First-principles data

a tunnelling model on r²SCAN (VASP, relaxed) gives B_Si in the film at the a-Ti0.50Si0.50/Si interface (sample 8, site 7, neighbors: 6 Ti, 2 Si) a log base 10 of the area-specific contact resistance in Ω cm² of -8.77. PET-MAD (a learned potential) predicts that the Pd jump along the 124° Si(IV)-O-Si(IV) linkage at site 18 in amorphous SiO2 model D has an energy of formation relative to the atom in the silicon crystal of 3.56 eV and a diffusion barrier of 0.112 eV. a tunnelling model on r²SCAN (VASP, relaxed) predicts that sulfur incorporated in the film on the Si site surrounded by 6 Ti and 2 Si atoms (site 15) in wide sample 8 of silicon contacted with amorphous Ti0.50Si0.50 has a log base 10 of the area-specific contact resistance in Ω cm² of -9.10. r²SCAN (VASP, relaxed) predicts that Se for Si in the film (site 10, with 5 Ti and 4 Si as neighbours) at a contact of amorphous Ti0.50Si0.50 on Si, sample 24 has a ΔE_seg (bulk reference) of -1.29 eV, a ΔSBH for electrons of -0.00621 eV and a V_doped − V_undoped of 4.74 Å3. HSE06 (CP2K, on relaxed structures) gives the Si³⁺–O–Si⁴⁺ migration path of Si in model D of the Si(110)–SiO2 interface (across 3, θ(Si–O–Si) = 125°) at a strain of +2.0% a reaction energy of the hop of 0.486 eV and a diffusion barrier of 1.56 eV. PET-MAD (a learned potential) predicts that a (20-23) grain boundary in Ru with S in hole 3 and O for its roomy atom has a segregation energy per defect of -1.21 eV, a grain boundary energy of 0.236 J/m^2 and a volume expansion per unit boundary area of 0.998 Å. OrbMol (a learned potential, on PBE0 structures) predicts that the insertion of InF into the H3Si–I bond has a prereactive complex binding energy of 28.67 kJ/mol, an insertion barrier height of 119.42 kJ/mol and an energy change of the reaction of -11.84 kJ/mol. PET-MAD (a learned potential) predicts that the C-doped Cu Σ11(332) GB (interstitial site 1 plus loose substitutional site) has a segregation energy per defect of -1.12 eV, a grain boundary energy of -0.434 J/m^2 and a volume expansion per unit boundary area of 0.764 Å. r²SCAN (our DFT code, on a learned potential's structure) predicts that a (21-30) boundary between two Ru grains has a specific resistance of 0.5865 fΩ m². PET-MAD (a learned potential) gives oxygen on Be(0001) at +2% strain an E_ads(O) at 1/4 ML of -4.65 eV, a differential O adsorption energy from 1/4 to 1/2 ML of -4.89 eV, an energy of adsorption of additional oxygen from 1/2 up to 1 monolayer coverage of -4.09 eV and a perpendicular stretch frequency ν⊥ of O adatoms at 1/4 ML of 440 cm⁻¹. PET-MAD (a learned potential, unrelaxed) predicts that Al_i in the a-Ti0.50Ge0.50 layer of a contact to Ge (site 1, coordination 1 Ti + 5 Ge, sample 3) has a ΔE_seg (bulk reference) of 0.671 eV. CCSD(T) (PySCF, jul-cc-pV(D+d)Z) predicts that the insertion of AlF into H3Ge-OH has a prereactive complex binding energy of 42.84 kJ/mol, an insertion barrier height of 19.59 kJ/mol and an energy change of the reaction of -175.94 kJ/mol. LDA (CP2K, unrelaxed, minimal basis) gives the Ru(10-13) GB with S_i at site 1 a specific resistance of 0.3228 fΩ m². r²SCAN (our DFT code) gives O/Nb(110) (ε = +1.5%) an E_ads(O) at 1/4 ML of -5.27 eV, a differential O adsorption energy from 1/4 to 1/2 ML of -4.96 eV, an energy of adsorption of additional oxygen from 1/2 up to 1 monolayer coverage of -4.11 eV and a perpendicular stretch frequency ν⊥ of O adatoms at 1/4 ML of 480 cm⁻¹. BEEF-vdW (VASP) predicts that oxygen on a monolayer of Ni on Zn on Ni(111) at +2% strain has an E_ads(O) at 1/4 ML of -2.14 eV, a differential O adsorption energy from 1/4 to 1/2 ML of -1.32 eV, an energy of adsorption of additional oxygen from 1/2 up to 1 monolayer coverage of 0.253 eV, an adsorbate-induced work function change at 1/4 ML of 0.57 eV and a perpendicular stretch frequency ν⊥ of O adatoms at 1/4 ML of 471 cm⁻¹. PET-MAD (a learned potential) predicts that O2 on a Pt monolayer on Au(111) with 1/4 ML of preadsorbed O has a barrier to O2 dissociation of 0.00 eV and an energy of dissociative adsorption of O2 of -3.54 eV. the mean of r²SCAN and BEEF-vdW predicts that an O adlayer on a monolayer W film on the Mo(110) substrate has an E_ads(O) at 1/4 ML of -4.09 eV, a differential O adsorption energy from 1/4 to 1/2 ML of -4.02 eV, an energy of adsorption of additional oxygen from 1/2 up to 1 monolayer coverage of -3.52 eV, an adsorbate-induced work function change at 1/4 ML of -0.08 eV, a perpendicular stretch frequency ν⊥ of O adatoms at 1/4 ML of 506 cm⁻¹ and an energy to exchange the top two layers with adsorbed oxygen of -0.12 eV per atom. PET-MAD (a learned potential) predicts that a Σ3(111) twin boundary in iridium with hydrogen atoms occupying interstitial positions 2 and 3 in a 3-fold supercell has a segregation energy per defect of 0.0973 eV, a grain boundary energy of 0.239 J/m^2 and a volume expansion per unit boundary area of 0.256 Å. PET-MAD (a learned potential) gives oxygen adsorbed on a single atomic layer of rhenium on palladium (111) subjected to -4% strain an E_ads(O) at 1/4 ML of -4.13 eV, a differential O adsorption energy from 1/4 to 1/2 ML of -4.02 eV, an energy of adsorption of additional oxygen from 1/2 up to 1 monolayer coverage of -3.74 eV and a perpendicular stretch frequency ν⊥ of O adatoms at 1/4 ML of 559 cm⁻¹. r²SCAN (our DFT code, unrelaxed) predicts that Si-site Sb at the junction of amorphous Ti0.50Si0.50 with Si (sample no. 7, layer 2, site no. 2, local environment: 1 Ti, 4 Si) has a ΔE_seg (bulk reference) of -0.561 eV and a ΔSBH for electrons of -0.225 eV. r²SCAN (our DFT code, on a learned potential's structure) predicts that the Σ7(123) grain boundary of Cu with one O atom added in cavity no. 1 has a specific resistance of 0.8002 fΩ m². r²SCAN (VASP) predicts that oxygen on V(110), after 1000 L of O2 at 250 K has a chemisorption energy of the last oxygen atoms added of -2.68 eV and an average O adsorption energy of -4.55 eV. PET-MAD (a learned potential) gives the W Σ9(114) GB with Si substituted at the compressed site a segregation energy per defect of -1.99 eV and a volume expansion per unit boundary area of 0.735 Å. PET-MAD (a learned potential) gives Cu Σ3(112) GB + V_Cu (tight site, 2× cell) a segregation energy per defect of -0.401 eV, a grain boundary energy of 1.06 J/m^2 and a volume expansion per unit boundary area of 0.328 Å. PET-MAD (a learned potential) gives a Σ5 twist (100) grain boundary in Cu, second form, with S in hole 1 a segregation energy per defect of -1.18 eV, a grain boundary energy of 0.463 J/m^2 and a volume expansion per unit boundary area of 0.683 Å. LDA (SIESTA, on a learned potential's structure, single-ζ) gives the Mo Σ13(510) GB with substitutional S at the small-volume site a specific resistance of 0.9338 fΩ m². r²SCAN (CP2K, relaxed) gives Ge hopping along Si²⁺-O-Si⁴⁺ at a rough Si(001)/SiO2 interface (across 26: Si-O-Si 159°) a reaction energy of the hop of 0.0921 eV and a diffusion barrier of 0.471 eV. r²SCAN (our DFT code, unrelaxed, spin orbit: False) gives substitutional Sb on Si site 1 of plane 5, with 4 Si nearest neighbors, in sample 2 of an amorphous Zr0.50Si0.50 contact to Si a ΔE_seg (bulk reference) of -0.15 eV and a ΔSBH for electrons of -0.890 eV. BEEF-vdW (Quantum ESPRESSO) gives O2 on a Re monolayer on Os(0001) under -4.25% strain with 3/4 ML of preadsorbed O a barrier to O2 dissociation of 0.53 eV and an energy of dissociative adsorption of O2 of -4.87 eV. r²SCAN (VASP, on a learned potential's structure, mesh ang: 32) predicts that a Σ19(116) Ir grain boundary in its second form containing a compressed-site monovacancy has a segregation energy per defect of -1.22 eV and a grain boundary energy of 2.05 J/m^2. DFT (r2SCAN) gives the Ru (10-12) GB with O interstitials at sites 1 and 3 a segregation energy per defect of -1.97 eV, a grain boundary energy of -2.67 J/m^2, a volume expansion per unit boundary area of 1.21 Å and a specific resistance of 0.9881 fΩ m². PET-MAD (a learned potential) predicts that F migrating along Si³⁺–O–Si³⁺ at the Si(110)/SiO2 interface (model D, across site 14, Si–O–Si angle of 139°) has an energy of formation relative to the atom in the silicon crystal of -1.03 eV and a reaction energy of the hop of -0.560 eV.